crystal & space group & system & theory & result \\
\hline
orthorhombic BaAg2HfSe4 & I222, no. 23 & - & PBEsol & lattice constant a 6.699 Å; lattice constant b 7.571 Å; lattice constant c 8.488 Å; density 6.538 g/cm³; mean distance to the nearest neighbour 2.627 Å \\
orthorhombic Mo2Ag3Co3 & Amm2, no. 38 & +1.5% uniaxial strain parallel to [010] & PBEsol & lattice constant a 4.303 Å; lattice constant b 5.425 Å; lattice constant c 9.632 Å; density 10.23 g/cm³; mean distance to the nearest neighbour 2.481 Å; shortest distance from Mo to its first shell of neighbours 2.304 Å \\